We ran ωB97M(2)//PBE0-D3(BJ) on the gas-phase reaction Ta(OEt)5 + H2S → Ta(OEt)4(SH) + EtOH (remark: not checked against measurements) and found that its ΔH_298K for the reaction is 21.5 kJ/mol. When H + SiH₃N(CH₃)₂ → H₂ + SiH₃N(CH₂)(CH₃) (abstraction, gas phase) is calculated with ωB97M-V//ωB97X-D3(BJ), the 298 K reaction enthalpy is -49.9 kJ/mol, the reaction Gibbs energy ΔrG at 100 °C and 1 bar is -60.3 kJ/mol, the reaction Gibbs energy ΔrG at 200 °C and 1 bar is -63.4 kJ/mol, the reaction Gibbs energy ΔrG at 300 °C and 1 bar is -66.7 kJ/mol and the reaction Gibbs energy ΔrG at 400 °C and 1 bar is -70.0 kJ/mol.